DFT results

Within r²SCAN, the (0001) surface of TiMn2 (space group P63/mmc) is found to have a surface energy σ of 2.5 J/m^2.
a monoclinic Pd5P(1 1 -3) slab (space group C2/m) was studied in r²SCAN, where its surface energy σ equals 1.4 J/m^2.